Computed values

At the r²SCAN level, In on Cd's site in zinc-blende CdTe (space group F-43m) (charge +1, atom: Te with 1 In at 2.83 Å and 3 Cd at 2.89 Å, 2.8 Å from the defect) shows a Bader charge of Te (ground state) of -0.59 e and a change in the Bader charge of Te (from the perfect crystal) of 0.01 e.